- ordered Hf0.5Ti0.5Si (space group P2_1/m, No. 11), -1.2% biaxial strain parallel to (001): PET-OMat-S (machine-learned potential) energy relative to the unstrained structure 3.946 meV atom⁻¹, mean in-plane stress (negative in compression) -3.307 GPa
- bütschliite K2CaC2O6, -3% biaxial strain parallel to (0001): LDA energy relative to the unstrained structure 11.63 meV atom⁻¹, mean in-plane stress (negative in compression) -4.631 GPa
- ordered In0.5Ga0.5As (space group Cm, No. 8), +0.8% uniaxial strain parallel to [010]: PET-OMat-S+D3(BJ) (machine-learned potential) energy relative to the unstrained structure 0.422 meV atom⁻¹, σ_uniaxial (tensile > 0) 0.646 GPa
- SiC2 (space group P-3m1, No. 164), +1% biaxial strain parallel to (0001): optB86b-vdW energy relative to the unstrained structure 3.177 meV atom⁻¹, mean in-plane stress (negative in compression) 5.403 GPa
- Ti3Co2NiSi3 (space group Amm2, No. 38), -3% uniaxial strain parallel to [100]: PET-OMat-S (machine-learned potential) energy relative to the unstrained structure 5.316 meV atom⁻¹, σ_uniaxial (tensile > 0) -4.169 GPa
- Ba2ZrTiO6 (space group P4/mmm, No. 123), -3% biaxial strain parallel to (001): rigid-ion Morse (force field) energy relative to the unstrained structure 28.86 meV atom⁻¹, mean in-plane stress (negative in compression) -11.87 GPa
- HfZr2TiO8 (space group I-4, No. 82), +1.5% biaxial strain parallel to (110): PBE energy relative to the unstrained structure 0.843 meV atom⁻¹, mean in-plane stress (negative in compression) 0.704 GPa
- CdGeAs2 (space group Aem2), +0.8% biaxial strain in the (100) plane: r2SCAN energy relative to the unstrained structure 1.069 meV atom⁻¹, mean in-plane stress (negative in compression) 0.884 GPa
- BiSbI6, 2D sheet, both in-plane lattice constants changed by +0.8%: SevenNet-l3i5+D3(BJ) (machine-learned potential) energy relative to the unstrained structure 0.457 meV atom⁻¹, average in-plane stress (tensile positive) 0.146 N/m
- AlH3 (space group Pnnm), +1% uniaxial strain along [100]: SevenNet-0 (machine-learned potential) energy relative to the unstrained structure 0.170 meV atom⁻¹, σ_uniaxial (tensile > 0) 0.554 GPa
- CdZnHg2Te4 (space group P-42m), +1% uniaxial strain along [001]: Stillinger-Weber (force field) energy relative to the unstrained structure 0.367 meV atom⁻¹, σ_uniaxial (tensile > 0) 0.365 GPa
- Ti2Ag (space group I4/mmm), +1% biaxial strain in the (001) plane: PET-OMat-S (machine-learned potential) energy relative to the unstrained structure 1.203 meV atom⁻¹, mean in-plane stress (negative in compression) 1.011 GPa